| crystal | symmetry | functional | remark | highest Γ-point phonon frequency [cm^-1] |
|---|---|---|---|---|
| monoclinic C5FeS5 | C2/c | rVV10 | without LO-TO splitting | 1371 |
| KBiRu2O6 | P4/mmm | SevenNet-l3i5 (machine-learned potential) | without LO-TO splitting | 593 |